Calculated properties

Crystal  Symmetry  Method  Theoretical E_gap with SO coupling [eV]
W6Fe7  R-3m  DFT-r2SCAN  0.00